beta-Si3N4 in P63/m, interstitial C, charge +1, spin 1/2, about C1 symmetry, nucleus: C with 2 N at 1.36 to 1.50 Å and 1 Si at 1.82 Å, part of the defect and with the most spin by hybrid DFT (HSE06) -> ¹³C hyperfine A-tensor eigenvalue closest to zero 27.6 MHz, ¹³C hyperfine principal value A_2 (intermediate in magnitude) 28.9 MHz, ¹³C hyperfine principal value A_zz (largest in magnitude) 242 MHz, part of the ¹³C hyperfine constant a_iso due to core-electron spin polarization -83.0 MHz